LaMn3V4O12 [C2/m, monoclinic] by PBE+U -> density 5.34 g/cm³, states at Fermi level 0.07 per eV per atom